DFT results

Task: estimate the r2SCAN+rVV10 result for tetragonal NiBBi (space group #129).
Answer: formation energy 0.17 eV per atom

Q: What does HSE give for orthorhombic vanadium monoxide (VO) (space group #63)?
A: The formation energy is -2.47 eV per atom.
When VO (face-centred cubic, Fm-3m) is measured, the formation enthalpy is -431.8 kJ/mol (298 K).

Task: estimate the r2SCAN+U result for monoclinic Ni₇Cu₂O₁₂ (space group #12).
Answer: formation energy -0.95 eV per atom

Task: estimate the r²SCAN result for cubic Au₃AgRb₄ (space group #229).
Answer: formation energy -0.19 eV per atom

Q: What does r2SCAN+rVV10 give for rhombohedral RuFeCo₂S₅ (space group #160) (no spin)?
A: The formation energy is -0.41 eV per atom.

Task: estimate the r2SCAN+rVV10 result for tetragonal ordered PbZr₀.₅Ti₀.₅O₃ (space group #99).
Answer: formation energy -2.68 eV per atom

Task: estimate the r²SCAN result for monoclinic Ga₂GeO₅ (space group #10).
Answer: formation energy -1.98 eV per atom

Q: What does r²SCAN give for tetragonal Fe₂WP (space group #121)?
A: The formation energy is -0.15 eV per atom.

Task: estimate the r2SCAN+rVV10 result for orthorhombic TlTeF₅ (space group #62).
Answer: formation energy -2.25 eV per atom

Q: What does r²SCAN give for tetragonal ZrKRb₂TeBrF₄ (space group #107)?
A: The formation energy is -2.83 eV per atom.

Task: estimate the r²SCAN result for rhombohedral Ta₃N₂ (space group #167).
Answer: formation energy -1.06 eV per atom

Q: What does r²SCAN give for hexagonal La2O3 (space group P-3m1)?
A: The formation energy is -3.68 eV per atom.
In experiments on La2O3 (P-3m1), the formation enthalpy is -435 kcal/mol, or -3.77 eV/atom (298 K).

Task: estimate the r2SCAN+U result for cubic Sc₂MnO₄ (space group #227).
Answer: formation energy -3.38 eV per atom

Task: estimate the r2SCAN+rVV10 result for monoclinic Au₅Ti₂As₂ (space group #7).
Answer: formation energy -0.43 eV per atom

Task: estimate the r2SCAN+rVV10 result for orthorhombic ScNaGeS₄ (space group #62).
Answer: formation energy -1.29 eV per atom

Q: What does r2SCAN+rVV10 give for FeIn2SiSe6 (space group C2/c)?
A: The formation energy is -0.54 eV per atom.